Calculations on Sc(OH)2Br (Cc) with r2SCAN+rVV10 yield a formation energy per atom of -2.06 eV atom⁻¹.